## InCu2Sm (110) surface (space group Fm-3m), outermost layer InCu2Sm, subsurface InCu2Sm
DFT (r2SCAN) results
surface energy: 1.3 J/m²

## Mo5TiSi2 (001) surface (space group P-4m2), outermost layer a half layer of Ti, subsurface Mo2Si
DFT (r2SCAN) results
surface energy: 2.8 J/m²

## ZnPt5As (100) surface (space group P4/mmm), outermost layer a half layer of Pt2Zn, subsurface Pt3As
DFT (r2SCAN) results
surface energy: 1.7 J/m²

## Ag (space group Fm-3m), (100) surface, ending in Ag over Ag
DFT (r2SCAN) results
surface energy: 1.0 J/m²
measured: Ag (Fm-3m): mean surface energy = 1.14 J/m² (crystal-vapor)

## AgCaPO4 (010) surface (space group Cmcm), outermost layer a half layer of O, subsurface Ag
DFT (r2SCAN) results
surface energy: 0.8 J/m²

## SrLiSb (001) surface (space group Pnma), outermost layer Sr, subsurface Sb
r²SCAN+rVV10 results
surface energy: 0.8 J/m²

## CoNaRb2F6 (011) surface (space group Immm), outermost layer a half layer of Na, subsurface Rb
r²SCAN+U results
surface energy: 0.5 J/m²

## Mg2OS (101) surface (space group Pmmn), outermost layer S, subsurface MgO
DFT (r2SCAN) results
surface energy: 1.0 J/m²